Simulation summary

- In<sub>2</sub>O<sub>3</sub> in the amorphous state, O atom (neighbours In at 2.16 Å (which has 5 O), In at 2.19 Å (5 O), In at 2.24 Å (5 O); 2.52 Å from the defect) at an O vacancy with one H 3.3 Å away (charge -1; as H on metal; the missing O was bonded to 3 In; the metals nearest to the vacant site are In at 1.4 Å, In at 1.9 Å, In at 2.3 Å, In at 3.1 Å and In at 3.8 Å): HSE06 ΔSCF on r2SCAN geometries (remark: not checked against measurements; a learned potential made the glass; metals trap two of the electrons, and in HSE06 such forms are almost never as stable as charge +1; without the cell's charged background, about 0.2 eV higher per unit of positive charge) ΔBE(O 1s) relative to the O mean in the defect-free film -1.25 eV
- amorphous Al2O3 between Mo(110) electrodes with 6.2 more O per nm², O atom (bonded to 1 B at 1.37 Å and 1 Al at 1.77 Å with an angle of 119°; bonded to the added B; 2.5 Å into the amorphous Al2O3 from the electrode's outer plane) at interstitial B (1.2 Å outside the electrode's outer plane) in a stack: LAK ΔSCF on r2SCAN geometries (remark: atoms' shifts narrowly missed their lab check; one small model of the interface; the stack has a lower, rebuilt form; includes a wider rearrangement of the stack; atoms move off their sites; the shift's zero is unsure by a few tenths of an eV) O 1s XPS peak shift toward higher binding energy relative to the mean line of defect-free a-Al<sub>2</sub>O<sub>3</sub> at 3–5.5 Å from the metal -0.65 eV
- clean Al(111), O atom (bonded to H and C, and to Al of the surface) of intact adsorbed hexafluoroacetylacetone (enol), surface coverage 0.91 nm⁻²: RPBE ΔSCF on r2SCAN+rVV10 geometries (remark: not checked against measurements) core-level O 1s binding-energy shift (relative to O bonded to H and C in gaseous Hhfac, after adding the adsorbate-free surface's work function) -2.52 eV
- amorphous In-Zn-O with In:Zn = 5:1, O atom (neighbours Zn at 1.90 Å (which has 4 O), In at 2.05 Å (5 O), In at 2.21 Å (4 O), In at 2.38 Å (6 O); 2.36 Å from the defect) at an O vacancy (charge 0; the missing O was bonded to 3 In; nearest metals In at 1.8 Å, In at 1.9 Å, In at 2.4 Å, Zn at 3.0 Å and In at 3.8 Å): r2SCAN ΔSCF (remark: not checked against measurements; a learned potential made the glass) ΔBE(O 1s) relative to the O mean in the defect-free film 0.46 eV
- metal–insulator–metal stack of o-Hf<sub>0.5</sub>Zr<sub>0.5</sub>O<sub>2</sub> and two W(001) contacts, enriched in oxygen by 6.0 atoms per nm², O atom (bonded to 1 Si at 1.70 Å, 2 Hf at 2.19 to 2.28 Å and 1 Zr at 2.33 Å; bonded to the added Si; 4.4 Å into the orthorhombic Hf0.5Zr0.5O2 from the electrode's outer plane that the polarization points towards) at Si on Zr's site (3.5 Å into the orthorhombic Hf0.5Zr0.5O2 from the electrode's outer plane that the polarization points towards) in a stack: PBEsol ΔSCF on r2SCAN geometries (remark: atoms' shifts narrowly missed their lab check; one small model of the interface; the stack has a lower, rebuilt form; atoms move off their sites) O 1s binding energy shift with respect to the same atom without the defect 1.64 eV, O 1s initial-state shift referenced to the same atom without the defect 1.18 eV, final-state term of ΔE<sub>B</sub>(O 1s) relative to the same atom in the defect-free model 0.46 eV
- cubic Y2O3 in Ia-3, Hf on Y's site next to interstitial O, charge +1, on the Y site with 6 O at 2.25 to 2.33 Å, atom: O with 1 O at 1.49 Å, 1 Hf at 2.13 Å and 2 Y at 2.28 to 2.45 Å, part of the defect: PBEsol ΔSCF on r2SCAN geometries (remark: such values missed their lab check) O 1s binding energy shift with respect to the pristine bulk 3.08 eV
- hydroxylated monoclinic HfO<sub>2</sub> (-111) facet with 2.3 terminal OH and 2.3 μ-OH groups per nm², O atom (bonded to C, and to Hf of the surface; O-C 1.16 Å, O-surface Hf 2.50 Å) of intact adsorbed Co(CO)3(NO), surface coverage 0.76 nm⁻²: PBEsol ΔSCF on r2SCAN+rVV10 geometries (remark: not checked against measurements; a bond of the surface opens) O 1s binding energy shift relative to O bonded to C in gas-phase Co(CO)<sub>3</sub>(NO) -1.75 eV
- a-Hf<sub>0.5</sub>Zr<sub>0.5</sub>O<sub>2</sub>-coated a-SiO<sub>2</sub>, O atom (bonded to 1 Si at 1.64 Å, 1 Hf at 2.21 Å and 1 Zr at 2.21 Å; 4.5 Å from the defect's centre; 0.9 Å into the amorphous Hf0.5Zr0.5O2 from the interface) at an O vacancy (charge 0; 3.1 Å into the amorphous SiO2 from the interface) in a stack: HSE06 ΔSCF (remark: atoms' shifts narrowly missed their lab check; one small model of the interface) O 1s binding energy shift with respect to the same atom without the defect -0.02 eV
- Si<sub>3</sub>N<sub>4</sub>(10-10) (β phase, NH<sub>2</sub>: 4.5 nm⁻², NH: 4.5 nm⁻²), O atom (bonded to Si of the surface; accepting 2 H bonds from N) of reacted O2 (split into O (on Si) and H2NO (with NH2 from the slab, with no bond to the surface)), surface coverage 0.76 nm⁻²: PBEsol ΔSCF on r2SCAN+rVV10 geometries (remark: not checked against measurements; other products may be lower; less sure, as electrons probably drifted into a level that the hole pulls down) O 1s core-level shift with respect to O bound to 2 H atoms in gaseous H<sub>2</sub>O -6.13 eV
- a-Al<sub>2</sub>O<sub>3</sub>-coated a-InGa<sub>3</sub>Zn<sub>2</sub>O<sub>8</sub>, O atom (bonded to 2 Ga at 1.85 Å and 1 Zn at 1.92 Å; 2.8 Å from the defect's centre; 1.4 Å into the amorphous InGa3Zn2O8 from the interface) at interstitial O (charge -2; 0.8 Å into the amorphous InGa3Zn2O8 from the interface) in a stack: PBEsol ΔSCF on HSE06 geometries (remark: atoms' shifts narrowly missed their lab check; one small model of the interface; includes a wider rearrangement of the stack; atoms move off their sites) O 1s binding energy shift with respect to the same atom without the defect -0.40 eV, O 1s initial-state shift referenced to the same atom without the defect -0.34 eV, final-state term of ΔE<sub>B</sub>(O 1s) relative to the same atom in the defect-free model -0.06 eV
- HfO<sub>2</sub>/SiO<sub>2</sub> on strained Si<sub>0.75</sub>Ge<sub>0.25</sub>(001) lattice-matched in plane to Si, O atom (bonded to 1 Si at 1.62 Å and 1 Al at 1.70 Å with an angle of 139°; bonded to the added Al; at the Si0.75Ge0.25/SiO2 interface at the channel's upper face) at a Si dangling bond (backed by one Ge, one O and one Si) with Al in place of the Si (charge 0; 0.7 Å into the Si0.75Ge0.25 from the Si0.75Ge0.25/SiO2 interface at the channel's upper face) in a stack: r2SCAN ΔSCF on HSE06 geometries (remark: atoms' shifts narrowly missed their lab check; one small model of the interface; the alloy is an ordered stand-in) ΔBE of O 1s (reference: mean line inside the a-SiO<sub>2</sub> on top of the channel, defect absent) -1.64 eV
- hexagonal La2O3 in P-3m1, Al on La's site next to Y on La's site, charge 0, atom: O with 1 Al at 1.79 Å, 2 La at 2.49 to 2.51 Å and 1 Y at 2.60 Å, 1.8 Å from the defect: PBEsol ΔSCF on r2SCAN geometries (remark: such values missed their lab check) O 1s core-level shift relative to the same site in the perfect crystal 0.36 eV, ΔE<sub>B</sub>(O 1s) relative to the perfect-crystal O site average 0.49 eV
- amorphous In-Ga oxide (In:Ga = 1:5), O atom (neighbours Ga at 1.82 Å (which has 4 O), Ga at 1.92 Å (5 O), Ga at 2.02 Å (5 O)), defect-free, quenched sample 8: LAK ΔSCF on r2SCAN geometries (remark: not checked against measurements; a learned potential made the glass) ΔBE(O 1s) relative to the O mean in the defect-free film -0.43 eV
- ZrO<sub>2</sub>/SiO<sub>2</sub>/Si(001), O atom (bonded to 2 Si at 1.65 to 1.66 Å with an angle of 142°; 3.0 Å from the defect's centre; 0.1 Å into the Si from the Si/SiO2 interface at the channel's upper face) at interstitial H (charge 0; spin moment 1 μB; 1.3 Å into the amorphous SiO2 from the Si/SiO2 interface at the channel's upper face) in a stack: r2SCAN ΔSCF on HSE06 geometries (remark: atoms' shifts narrowly missed their lab check; one small model of the interface; the mean of any spin-split line; includes this model's interface dipole) ΔBE of O 1s (reference: mean line inside the a-SiO<sub>2</sub> on top of the channel, defect absent) -1.01 eV
- amorphous In-Ga-O with In:Ga = 2:1, O atom (of a hydroxyl; neighbours Ga at 1.99 Å (which has 5 O), Ga at 2.01 Å (6 O), In at 2.31 Å (6 O); H at 1.022 Å; 1.02 Å from the defect) at interstitial H (charge +1; as a hydroxyl; nearest metals Ga at 2.4 Å, Ga at 2.4 Å, Ga at 2.4 Å, In at 2.8 Å and In at 2.9 Å): LAK ΔSCF on r2SCAN geometries (remark: a learned potential made the glass; without the cell's charged background, about 0.2 eV higher per unit of positive charge) ΔBE(O 1s) relative to the O mean in the defect-free film 1.40 eV
- amorphous Ga-Zn-O with Ga:Zn = 1:2, O atom (neighbours Ga at 1.82 Å (which has 4 O), Ga at 1.89 Å (4 O), Ga at 1.91 Å (4 O); 2.5 Å from the defect) at an O vacancy (charge +2; the missing O was bonded to 2 Ga and 2 Zn; nearest metals Zn at 2.1 Å, Ga at 2.2 Å, Ga at 2.5 Å, Zn at 2.6 Å and Zn at 3.1 Å): r2SCAN ΔSCF (remark: not checked against measurements; a learned potential made the glass; includes a lasting rearrangement of the glass; without the cell's charged background, about 0.2 eV higher per unit of positive charge) ΔBE(O 1s) relative to the O mean in the defect-free film 0.98 eV
- (010) β-Ga<sub>2</sub>O<sub>3</sub> hydroxylated to 5.8 bridging and 5.8 terminal OH/nm², O atom (in C2H5O; bonded to C, and to Ga of the surface; accepting an H bond from O) of the adsorbed product of the step OH* + EtOH → OEt* + H2O, surface coverage 0.73 nm⁻²: HSE06 ΔSCF on r2SCAN+rVV10 geometries (remark: not checked against measurements; the product may have lower forms) ΔE<sub>B</sub>(O 1s) relative to O bonded to H and C in gas-phase EtOH -2.72 eV
- amorphous multicomponent oxide with In, Ga and Zn cations in a mole ratio of 2:1:1, O atom (of a hydroxyl; neighbours In at 2.08 Å (which has 6 O), In at 2.29 Å (6 O), In at 2.51 Å (7 O); H at 0.982 Å; 0.98 Å from the defect) at interstitial H (charge +1; as a hydroxyl; nearest metals Zn at 2.5 Å, In at 2.5 Å, Ga at 2.7 Å, In at 2.7 Å and In at 2.9 Å): LAK ΔSCF on r2SCAN geometries (remark: a learned potential made the glass; includes a lasting rearrangement of the glass; without the cell's charged background, about 0.2 eV higher per unit of positive charge) ΔBE(O 1s) relative to the O mean in the defect-free film 0.87 eV
- clean Ni(111), O atom (in ClMoO2; bonded to Mo, and to Ni of the surface; one of 2 alike) of the adsorbed product of the step MoO2Cl2 → MoO2Cl* + Cl*, surface coverage 1.20 nm⁻²: PBEsol ΔSCF on r2SCAN+rVV10 geometries (remark: not checked against measurements; the product may have lower forms) O 1s binding energy shift relative to O bonded to Mo in gas-phase MoO<sub>2</sub>Cl<sub>2</sub> (work function of the adsorbate-free surface added) -2.94 eV
- amorphous In-Zn-O with In:Zn = 1:1, O atom (neighbours Zn at 1.95 Å (which has 4 O), Zn at 2.00 Å (5 O), In at 2.20 Å (6 O), In at 2.35 Å (6 O)), quenched sample no. 6, free of defects: r2SCAN ΔSCF (remark: not checked against measurements; a learned potential made the glass) ΔBE(O 1s) relative to the O mean in the defect-free film -0.26 eV
- a-HfO<sub>2</sub>-coated a-InGaZn<sub>4</sub>O<sub>7</sub>, O atom (bonded to 3 Hf at 2.02 to 2.23 Å; 0.6 Å from the defect's centre; 3.7 Å into the amorphous HfO2 from the interface) at an O vacancy (charge +2; 3.7 Å into the amorphous HfO2 from the interface) in a stack: HSE06 ΔSCF (remark: atoms' shifts narrowly missed their lab check; one small model of the interface; includes a wider rearrangement of the stack; atoms move off their sites; the defect has rebonded away from its first site) core-level shift (CLS) of O 1s from its mean binding energy inside the pristine (defect-free) amorphous HfO<sub>2</sub> 0.67 eV
- HfO<sub>2</sub> on (0001)-oriented GaN, O atom (bonded to 1 N at 1.48 Å and 2 Hf at 2.35 to 2.40 Å; 1.5 Å from the defect's centre; 0.4 Å into the amorphous HfO2 from the interface at the N face (000-1) of GaN) at an N dangling bond (backed by three Ga) (charge +1; 0.9 Å into the GaN from the interface at the N face (000-1) of GaN) in a stack: HSE06 ΔSCF (remark: atoms' shifts narrowly missed their lab check; one small model of the interface; the defect has rebonded away from its first site) O 1s binding energy shift with respect to the same atom without the defect 1.61 eV
- hydroxylated rutile SnO<sub>2</sub>(110) with 4.7 terminal and 4.7 bridging OH per nm², O atom (in C2F3O2; bonded to C; accepting an H bond from O) of the adsorbed product of the step OH* + CF3COOH → O2CCF3* + H2O, surface coverage 0.78 nm⁻²: HSE06 ΔSCF on r2SCAN+rVV10 geometries (remark: not checked against measurements; the product may have lower forms) O 1s binding energy shift relative to O bonded to C in gas-phase CF<sub>3</sub>COOH -2.08 eV
- a-Al<sub>2</sub>O<sub>3</sub>-coated a-InGaZn<sub>4</sub>O<sub>7</sub>, O atom (bonded to 1 H at 0.96 Å, 2 Zn at 1.96 to 2.07 Å and 1 In at 2.21 Å; bonded to the added H; 2.9 Å into the amorphous InGaZn4O7 from the interface) at Mg on Zn's site with added H (charge +1; 2.2 Å into the amorphous InGaZn4O7 from the interface) in a stack: r2SCAN ΔSCF on HSE06 geometries (remark: atoms' shifts narrowly missed their lab check; one small model of the interface) O 1s binding energy shift with respect to the same atom without the defect 2.26 eV
- amorphous multicomponent oxide with In, Ga and Zn cations in a mole ratio of 4:1:1, O atom (of a hydroxyl; neighbours Zn at 1.98 Å (which has 4 O), In at 2.17 Å (6 O); H at 0.968 Å; 0.97 Å from the defect) at interstitial H (charge -1; as a hydroxyl; nearest metals Zn at 2.4 Å, In at 2.7 Å, In at 3.1 Å, Ga at 3.1 Å and Ga at 3.2 Å): HSE06 ΔSCF on r2SCAN geometries (remark: a learned potential made the glass; it may ionize in a larger cell; metals trap two of the electrons, and in HSE06 such forms are almost never as stable as charge +1; includes a lasting rearrangement of the glass; without the cell's charged background, about 0.2 eV higher per unit of positive charge) ΔBE(O 1s) relative to the O mean in the defect-free film 0.91 eV
- m-HfO<sub>2</sub>(010) between Pt(111) electrodes, O atom (bonded to 3 Hf at 2.03 to 2.16 Å; 0.5 Å from the defect's centre; 3.7 Å into the monoclinic HfO2(010) from the electrode's outer plane) at an O vacancy (4.1 Å into the monoclinic HfO2(010) from the electrode's outer plane) in a stack: PBEsol ΔSCF on r2SCAN geometries (remark: atoms' shifts narrowly missed their lab check; one small model of the interface; atoms move off their sites; the defect has rebonded away from its first site) O 1s binding energy shift with respect to the same atom without the defect 0.68 eV, O 1s initial-state shift referenced to the same atom without the defect -0.01 eV, final-state term of ΔE<sub>B</sub>(O 1s) relative to the same atom in the defect-free model 0.69 eV
- amorphous multicomponent oxide with In, Ga and Zn cations in a mole ratio of 1:4:1, O atom (neighbours Ga at 1.88 Å (which has 4 O), Ga at 1.95 Å (5 O), Ga at 1.95 Å (4 O); 3.85 Å from the defect) at an O vacancy (charge 0; the missing O was bonded to 2 Ga and 1 Zn; nearest metals Ga at 1.5 Å, Ga at 1.6 Å, Zn at 2.7 Å, Ga at 3.0 Å and Ga at 3.5 Å): HSE06 ΔSCF on r2SCAN geometries (remark: not checked against measurements; a learned potential made the glass) ΔBE(O 1s) relative to the O mean in the defect-free film 0.88 eV
- OH-terminated anatase TiO<sub>2</sub>(001) (4.7 terminal OH nm⁻²), O atom (bonded to H and C, and to Ti of the surface) of intact adsorbed EtOH, surface coverage 0.78 nm⁻²: PBEsol ΔSCF on r2SCAN+rVV10 geometries (remark: not checked against measurements; the real surface's full reconstruction is left out) ΔE<sub>B</sub>(O 1s) relative to O bonded to H and C in gas-phase EtOH 0.34 eV
- amorphous Ga-Zn-O with Ga:Zn = 2:1, O atom (neighbours Ga at 1.85 Å (which has 4 O), Ga at 1.87 Å (3 O), Zn at 1.93 Å (4 O); 2.94 Å from the defect) at an O vacancy holding one H (charge -1; as H on metal; the missing O was bonded to 3 Ga; nearest metals Ga at 1.7 Å, Ga at 1.8 Å, Ga at 2.2 Å, Zn at 2.9 Å and Ga at 3.1 Å): LAK ΔSCF on r2SCAN geometries (remark: not checked against measurements; a learned potential made the glass; metals trap two of the electrons; without the cell's charged background, about 0.2 eV higher per unit of positive charge) ΔBE(O 1s) relative to the O mean in the defect-free film -0.53 eV
- a-InGaZnO<sub>4</sub> (cooling rate 3 K/ps), O atom (of a hydroxyl; neighbours Ga at 1.83 Å (which has 4 O), Zn at 1.97 Å (5 O); H at 1.002 Å; 1.0 Å from the defect) at interstitial H (charge -1; as a hydroxyl; nearest metals Ga at 2.4 Å, Zn at 2.4 Å, In at 2.5 Å, In at 2.8 Å and Ga at 3.3 Å): HSE06 ΔSCF on r2SCAN geometries (remark: a learned potential made the glass; it may ionize in a larger cell; metals trap two of the electrons, and in HSE06 such forms are almost never as stable as charge +1; includes a lasting rearrangement of the glass; without the cell's charged background, about 0.2 eV higher per unit of positive charge) ΔBE(O 1s) relative to the O mean in the defect-free film 1.39 eV
- SiO<sub>2</sub>/Si(110) interface, O atom (bonded to 3 Si at 1.75 to 1.81 Å; 2.5 Å from the defect's centre; 0.4 Å into the Si from the interface) at interstitial H (charge +1; 0.1 Å into the amorphous SiO2 from the interface) in a stack: PBEsol ΔSCF on HSE06 geometries (remark: atoms' shifts narrowly missed their lab check; one small model of the interface; includes this model's interface dipole) core-level shift (CLS) of O 1s from its mean binding energy inside the pristine (defect-free) amorphous SiO<sub>2</sub> 0.95 eV, O 1s binding energy shift due to initial-state effects, relative to the line averaged over the interior of the amorphous SiO<sub>2</sub> before the defect is introduced 2.36 eV, core-hole screening part of the oxygen 1s XPS peak shift from the mean position inside the defect-free amorphous SiO<sub>2</sub> layer -1.41 eV
- amorphous In-Zn-O with In:Zn = 1:5, O atom (neighbours Zn at 1.94 Å (which has 4 O), Zn at 1.99 Å (4 O), Zn at 2.10 Å (5 O), In at 2.15 Å (6 O); 3.1 Å from the defect) at an O vacancy (charge +2; the missing O was bonded to 4 Zn; nearest metals Zn at 2.2 Å, Zn at 2.2 Å, Zn at 2.3 Å, Zn at 2.6 Å and In at 2.9 Å): LAK ΔSCF on r2SCAN geometries (remark: not checked against measurements; a learned potential made the glass; without the cell's charged background, about 0.2 eV higher per unit of positive charge) ΔBE(O 1s) relative to the O mean in the defect-free film -0.15 eV